We ran PBE on S in P3₁21 (remark: doubtful) and found that its lattice constant a is 5.031 Å.
When ordered Mg₁.₅Cd₁.₅Sb₂ in P-42m (6 GPa) is calculated with PBEsol, the lattice constant a is 6.455 Å, the lattice parameter c is 6.257 Å, the calculated density is 5.714 g/cc, the average nearest-neighbour interatomic distance is 2.754 Å, the d_min(Sb–first shell) is 2.734 Å and the maximum first-shell Sb–neighbour separation r_max is 2.801 Å.
We ran PBE+U on Mn₂Cr₃O₈ in P6₃mc and found that its lattice constant a is 5.997 Å and its lattice parameter c is 9.084 Å.
We ran PBE on RuPdGe₂ in P2₁ and found that its lattice constant a is 4.885 Å, its cell parameter along the b axis is 4.942 Å, its lattice parameter c is 5.005 Å, its calculated density is 9.699 g/cc, its average nearest-neighbour interatomic distance is 2.507 Å and its cell angle beta (conventional cell) is 91.53 deg.
When SrMn₂As₂ in P-3m1 (non-spin-polarized) is calculated with PBEsol, the lattice constant a is 3.816 Å, the lattice parameter c is 7.404 Å, the calculated density is 6.178 g/cc and the average nearest-neighbour interatomic distance is 2.407 Å.
When La2ScAlO6 in P4/mmm (at 2.5 GPa) is calculated with PBEsol, the lattice constant a is 5.459 Å, the lattice parameter c is 3.925 Å, the calculated density is 6.329 g/cc, the average nearest-neighbour interatomic distance is 2.056 Å, the d_min(Al–first shell) is 1.843 Å and the maximum first-shell Al–neighbour separation r_max is 1.962 Å.
We ran PBEsol on Mn2FeTe3 in R-3c (at 8 GPa) (remark: doubtful) and found that its lattice constant a is 6.755 Å, its lattice parameter c is 14.93 Å, its average nearest-neighbour interatomic distance is 2.528 Å, its d_min(Te–first shell) is 2.570 Å and its maximum first-shell Te–neighbour separation r_max is 2.576 Å.
We ran PBE+D3(BJ) on Sb₄Al₂P₃As₃ in P3m1 and found that its lattice constant a is 3.871 Å, its lattice parameter c is 25.49 Å, its calculated density is 4.311 g/cc, its average nearest-neighbour interatomic distance is 2.534 Å, its d_min(Sb–first shell) is 2.617 Å and its maximum first-shell Sb–neighbour separation r_max is 2.701 Å.